| compound | system | functional | remark | work function of the unfunctionalized surface [eV] |
|---|---|---|---|---|
| pristine (100) facet of Cu | ordered monolayer of the amine C18H39N (R-NH2 → RNH2*, R = octadecyl), 4.51 molecules per nm², 2 per cell | optB88-vdW on rev-vdW-DF2 geometries | not checked against measurements; noisy by about 0.05 eV | 4.83 |